compound  space group  theory  hole mass (harmonic mean over directions) [m_e]
GeSc2Se2Te2  I-4m2, no. 119  DFT (r2SCAN)  0.408